{"formula": "BaCaS₂O₈", "sg": "R3̄, no. 148", "xc": "MACE-MPA-0 (machine-learned potential)", "cell volume per atom [Å³/atom]": 14.6}
{"formula": "WTiSi₃C₅", "sg": "P3m1, no. 156", "case": "under uniaxial strain of -1.6% in the [112̄0] direction", "xc": "SevenNet-l3i5 (machine-learned potential)", "lowest Γ-point phonon frequency excluding acoustic modes (imaginary reported as negative) [1/cm]": 53.36}
{"formula": "NaAgGe₂H₆", "sg": "Pm, no. 6", "xc": "DFT (r2SCAN)", "mean clamped-ion dielectric constant": 4.337, "static refractive index n(0) averaged over directions": 2.082}
{"formula": "In₃AlAs₂Bi₂", "sg": "P3m1, no. 156", "xc": "PET-OMat-S (machine-learned potential)", "bulk modulus B [GPa]": 38}
{"formula": "Ti₃Sn", "sg": "Pm3̄m, no. 221", "case": "under uniaxial strain of -0.5% in the [111] direction", "xc": "DFT (r2SCAN)", "remark": "doubtful", "average band velocity magnitude at E_F [10⁵ m/s]": 1.901}
{"formula": "NaSr2LaSe4", "sg": "P2/m", "xc": "DFT (r2SCAN)", "computed smallest valence-to-conduction band gap at the same k-point [eV]": 1.896}
{"formula": "stannite-type Cu₂HgSnTe₄", "xc": "DFT (LDA)", "computed VBM–CBM gap [eV]": 0.00}
{"formula": "Cs₂BaCl₂Br₂", "sg": "I4/mmm, no. 139", "xc": "DFT (LDA)", "remark": "without LO-TO splitting", "highest Γ-point phonon frequency [1/cm]": 287}
{"formula": "Pd₂Fe₇", "sg": "P3̄1m, no. 162", "case": "using the Co₂Fe₇ cell parameters", "xc": "HSEsol", "computed VBM–CBM gap [eV]": 0.00}
{"formula": "CuAl₂Se₃I", "sg": "Cm, no. 8", "xc": "DFT (r2SCAN)", "lowest Γ-point phonon frequency excluding acoustic modes (imaginary reported as negative) [1/cm]": 41.03, "mean clamped-ion dielectric constant": 5.791, "static refractive index n(0) averaged over directions": 2.406}
{"formula": "BaMgTeSe", "sg": "Pm", "xc": "DFT (r2SCAN)", "remark": "doubtful", "electron effective mass m* [m_e]": 0.54}
{"formula": "CdIr₂Sn₂", "sg": "P3̄m1, no. 164", "case": "+3% (0001) biaxial strain", "xc": "CHGNet 0.3.0 (machine-learned potential)", "lowest Γ-point phonon frequency excluding acoustic modes (imaginary reported as negative) [1/cm]": -31.61}
{"formula": "TaCoNi", "sg": "Imma", "xc": "EAM (force field)", "elastic Debye temperature θ_D [K]": 334.5}
{"formula": "RhPtZnIn", "sg": "Pmmm, no. 47", "xc": "hybrid DFT (HSE06)", "lowest Γ-point phonon frequency excluding acoustic modes (imaginary reported as negative) [1/cm]": 100.4}
{"formula": "Ga₂Al₃P₅", "sg": "Cm, no. 8", "xc": "optPBE-vdW", "cell volume per atom [Å³/atom]": 21.0}
{"formula": "Ga₃PAs₂", "sg": "Cmc2₁, no. 36", "case": "using the Al₃PAs₂ cell parameters", "xc": "PBEsol+D3", "computed smallest valence-to-conduction band gap at the same k-point [eV]": 0.838}
{"formula": "Zr6CN5", "sg": "P-3m1", "xc": "hybrid DFT (HSE06)", "lowest Γ-point phonon frequency excluding acoustic modes (imaginary reported as negative) [1/cm]": 96.49}
{"formula": "MgZn₃S₂Te₂", "sg": "C2, no. 5", "case": "under uniaxial strain of +1.6% in the [100] direction", "xc": "DFT-PBEsol", "strain-induced change in total energy [meV per atom]": 1.029, "σ (uniaxial, tension positive) [GPa]": 0.860}
{"formula": "In₂SeS", "sg": "Cm, no. 8", "xc": "HSE06+D3(BJ)", "computed VBM–CBM gap [eV]": 1.86}
{"formula": "CaMg₂H₆", "sg": "P4/mmm, no. 123", "xc": "AM05+SOC", "lowest Γ-point phonon frequency excluding acoustic modes (imaginary reported as negative) [1/cm]": 155.9}
{"formula": "MgV₂S₆", "sg": "C2/m, no. 12", "case": "+1.5% (001) biaxial strain", "xc": "DFT (r2SCAN)", "lattice parameter a [Å]": 11.98, "length of lattice vector b [Å]": 4.257, "c-axis lattice parameter [Å]": 8.437, "crystal density [g/cc]": 2.503, "nearest-neighbor distance averaged over all atoms [Å]": 2.197, "shortest center-to-vertex distance in the S coordination polyhedron [Å]": 2.069}
{"formula": "Mg3Cu2In", "sg": "P4/mmm", "xc": "PET-OMAD-S (machine-learned potential)", "remark": "without LO-TO splitting", "highest Γ-point phonon frequency [1/cm]": 266}
{"formula": "Hf₅ZrO₆", "sg": "P6̄, no. 174", "case": "under +3% shear between [11̄00] and [0001]", "xc": "DFT-PBEsol", "density of states within about 0.4 eV of the Fermi energy [states/eV per atom]": 0.066, "strain-induced change in total energy [meV per atom]": 5.060, "σ_shear [GPa]": 4.384}
{"formula": "MgHgPb₂P₄", "sg": "I4̄, no. 82", "xc": "WC", "remark": "doubtful: it includes the strain energy of another functional's geometry", "E_f [eV per atom]": 0.05}
{"formula": "InAl₂N₃", "sg": "P3m1, no. 156", "case": "+1.5% (101̄0) biaxial strain", "xc": "DFT-PBEsol", "computed VBM–CBM gap [eV]": 0.82}
{"formula": "Cd3ZnS3Te", "sg": "Pm", "case": "+1% biaxial strain in the (010) plane", "xc": "DFT-PBEsol", "remark": "without LO-TO splitting", "highest Γ-point phonon frequency [1/cm]": 296}
{"formula": "WPt", "sg": "Amm2, no. 38", "xc": "DFT-PBEsol", "remark": "without LO-TO splitting", "highest Γ-point phonon frequency [1/cm]": 191}
{"formula": "Mg₂LaSi₂", "sg": "P4/mmm, no. 123", "xc": "hybrid DFT (HSE06)", "E_f [eV per atom]": -0.53}
{"formula": "K₄InI₃Br₂", "sg": "C2/m, no. 12", "case": "under uniaxial strain of +2% in the [010] direction", "xc": "DFT (r2SCAN)", "longest In bond length in the first coordination shell [Å]": 3.521, "mean strain normal to the load axis [%]": -0.212}
{"formula": "Mg₄AuGa", "sg": "I422, no. 97", "xc": "hybrid DFT (HSE06)", "lowest Γ-point phonon frequency excluding acoustic modes (imaginary reported as negative) [1/cm]": 92.70}
{"formula": "ZrNiCuAl", "sg": "F-43m", "xc": "MACE-MPA-0 (machine-learned potential)", "lowest Γ-point phonon frequency excluding acoustic modes (imaginary reported as negative) [1/cm]": 120.6}
{"formula": "YAu₄Ag₂", "sg": "I4/mmm, no. 139", "xc": "HSE12s", "density of states within about 0.2 eV of the Fermi energy [states/eV per atom]": 0.434}